DFT results

crystal	symmetry	case	method	remark	result
monoclinic Al₂Ga₂Cd₃ZnCa₂	#5	-	HSE	-	density of states within about 0.2 eV of the Fermi energy 0.265 states/eV per atom
orthorhombic PbSi₄C	#44	uniaxial [010] strain of -3.6%	r2SCAN+SOC	-	density of states within about 0.2 eV of the Fermi energy 0.249 states/eV per atom; strain energy Es 11.45 meV/atom; tension-positive uniaxial stress -5.546 GPa
tetragonal NiMoHf₂	#123	-	LDA	-	density of states within about 0.2 eV of the Fermi energy 0.828 states/eV per atom; Fermi-surface average of vF 3.563 10⁵ m/s
tetragonal AlCoGe	#129	+1% equibiaxial strain in (110)	r2SCAN+SOC	-	density of states within about 0.2 eV of the Fermi energy 0.330 states/eV per atom; largest single-site spin moment (m_max) 0.660 μB; largest magnitude of the atomic orbital moment μL 0.025 μB
tetragonal W₂VB₂	#127	-	LDA	-	density of states within about 0.2 eV of the Fermi energy 0.484 states/eV per atom
hexagonal Ru₄Mo₃V	#187	-	vdW-DF-C09	-	density of states within about 0.2 eV of the Fermi energy 1.109 states/eV per atom; electron spin polarization in an energy window around EF -2.39 %; largest single-site spin moment (m_max) 0.543 μB
rhombohedral Au₃Ca₂Si	#166	-	HISS	-	density of states within about 0.2 eV of the Fermi energy 0.316 states/eV per atom
cubic Cu₄IrTa	#216	-	GGA-PBEsol	-	density of states within about 0.2 eV of the Fermi energy 0.247 states/eV per atom; G_VRH 101.4 GPa; Hill-averaged Young's modulus 266.3 GPa; elastic stiffness coefficient c11 390.1 GPa; elastic stiffness coefficient c12 161.8 GPa; elastic stiffness coefficient c44 93.65 GPa
Ti3In	I4/mmm	-	GGA-PBEsol	-	density of states within about 0.2 eV of the Fermi energy 0.955 states/eV per atom; Fermi-surface average of vF 2.397 10⁵ m/s; free-carrier plasma energy averaged over all directions 3.213 eV; bare in-plane plasma frequency ωp,ab 3.707 eV; bare c-axis plasma frequency ωp,c 1.870 eV; direction-averaged ρλ 14.56 10⁻¹⁶ Ω m²
hexagonal MoN	#194	(112̄0) plane strained biaxially by +2.4%, remaining dimensions unchanged	MS-PBEl	-	density of states within about 0.2 eV of the Fermi energy 0.379 states/eV per atom; strain energy Es 29.70 meV/atom; half-trace of the in-plane stress tensor (compression negative) 19.32 GPa
tetragonal CuPt₂Ti	#139	-	HSE	-	density of states within about 0.2 eV of the Fermi energy 0.353 states/eV per atom; Fermi-surface average of vF 6.066 10⁵ m/s
Y3RuNi2	P4/mmm	on the lattice of Y3RuAu2	optB88-vdW	-	density of states within about 0.2 eV of the Fermi energy 0.598 states/eV per atom
orthorhombic ZnAu₂CaSr	#44	-	GGA-PBEsol	-	density of states within about 0.2 eV of the Fermi energy 0.461 states/eV per atom; G_VRH 19.55 GPa; Hill-averaged Young's modulus 52.71 GPa; ν (Hill average) 0.348; longitudinal acoustic velocity (polycrystalline average) 3.199 km/s; transverse wave speed cT in a polycrystalline solid 1.544 km/s
trigonal TaVCSe₂	#156	+0.75% equibiaxial strain in (112̄0)	r2SCAN+SOC	-	density of states within about 0.2 eV of the Fermi energy 0.224 states/eV per atom
hexagonal ZrSc₂O	#194	-	PBEsol+U	-	density of states within about 0.2 eV of the Fermi energy 0.774 states/eV per atom
orthorhombic Sn₃Si₆C	#44	+1% equibiaxial strain in (001)	AM05	-	density of states within about 0.2 eV of the Fermi energy 0.134 states/eV per atom
WCuNi2	I-4m2	-	GGA-PBEsol	-	density of states within about 0.2 eV of the Fermi energy 0.932 states/eV per atom; Fermi-surface average of vF 2.165 10⁵ m/s; G_VRH 68.37 GPa; Hill-averaged Young's modulus 188.2 GPa; elastic stiffness coefficient c11 319.0 GPa; elastic stiffness coefficient c12 222.6 GPa
tetragonal Ag₂RuZr	#123	-	r²SCAN	-	density of states within about 0.2 eV of the Fermi energy 0.143 states/eV per atom; free-carrier plasma energy averaged over all directions 2.514 eV; bare in-plane plasma frequency ωp,ab 2.397 eV; bare c-axis plasma frequency ωp,c 2.733 eV; direction-averaged ρλ 47.04 10⁻¹⁶ Ω m²; basal-plane ρλ 55.08 10⁻¹⁶ Ω m²
YRhPdIn	F-43m	-	WC	-	density of states within about 0.2 eV of the Fermi energy 0.680 states/eV per atom; Fermi-surface average of vF 4.803 10⁵ m/s
trigonal Zn₂Si	#164	-	GGA-PBEsol	-	density of states within about 0.2 eV of the Fermi energy 0.308 states/eV per atom; Fermi-surface average of vF 12.78 10⁵ m/s; elastic stiffness coefficient c11 107.3 GPa; elastic stiffness coefficient c12 81.97 GPa; elastic stiffness coefficient c13 88.71 GPa; elastic stiffness coefficient c33 101.1 GPa
orthorhombic Au₅Fe	#65	lattice parameters set to PdAu₅ values	LDA	-	density of states within about 0.2 eV of the Fermi energy 1.074 states/eV per atom; electron spin polarization in an energy window around EF -72.80 %; largest single-site spin moment (m_max) 3.022 μB
Ir2NiPt2	R-3m	-	GGA-PBEsol	-	density of states within about 0.2 eV of the Fermi energy 1.384 states/eV per atom; electron spin polarization in an energy window around EF -19.13 %; G_VRH 141.3 GPa; Hill-averaged Young's modulus 367.2 GPa; elastic stiffness coefficient c11 530.8 GPa; elastic stiffness coefficient c12 220.8 GPa
tetragonal Cu₂LaGe₂	#139	-	HISS	-	density of states within about 0.2 eV of the Fermi energy 0.206 states/eV per atom
cubic InCuMg	#216	-	MS2	-	density of states within about 0.2 eV of the Fermi energy 0.389 states/eV per atom; Fermi-surface average of vF 10.96 10⁵ m/s
trigonal NiFeRe	#156	-	HSE	not the ground state	density of states within about 0.2 eV of the Fermi energy 0.672 states/eV per atom; electron spin polarization in an energy window around EF -40.38 %; largest single-site spin moment (m_max) 3.473 μB
AgScZr2	Pmm2	-	GGA-PBEsol	-	density of states within about 0.2 eV of the Fermi energy 1.119 states/eV per atom; Fermi-surface average of vF 2.352 10⁵ m/s; G_VRH 37.22 GPa; Hill-averaged Young's modulus 98.30 GPa; free-carrier plasma energy averaged over all directions 3.626 eV; bare in-plane plasma frequency ωp,ab 3.798 eV
trigonal Hf₃S₂Se₂Te₂	#156	-1.5% equibiaxial strain in (0001)	LDA	-	density of states within about 0.2 eV of the Fermi energy 0.239 states/eV per atom
Ca3AgMg2	P4/mmm	on the lattice of Ca3AgIn2	LAK	-	density of states within about 0.2 eV of the Fermi energy 0.733 states/eV per atom
tetragonal CuNiRh	#99	-	r²SCAN	-	density of states within about 0.2 eV of the Fermi energy 0.955 states/eV per atom; electron spin polarization in an energy window around EF -51.13 %; largest single-site spin moment (m_max) 0.842 μB
tetragonal Al₃RuFe₂	#123	-	HSEsol	doubtful: it relaxed to a cell whose proportions differ from the given one's by over 8%	density of states within about 0.2 eV of the Fermi energy 0.284 states/eV per atom; electron spin polarization in an energy window around EF -20.18 %; largest single-site spin moment (m_max) 2.627 μB
tetragonal ordered Sn₀.₃Si₀.₇	#119	-1% equibiaxial strain in (001)	MS1	-	density of states within about 0.2 eV of the Fermi energy 0.094 states/eV per atom; strain energy Es 2.423 meV/atom; half-trace of the in-plane stress tensor (compression negative) -1.526 GPa
trigonal SnTaNbSe₆	#156	-	LDA	-	density of states within about 0.2 eV of the Fermi energy 0.456 states/eV per atom